[r2SCAN meta-GGA] asymmetric tilt boundary between (0 0 1) and (-2 2 1) planes of two fcc Cu grains rotated by 70.5° about [110]: area-normalised excess volume = 0.17 Å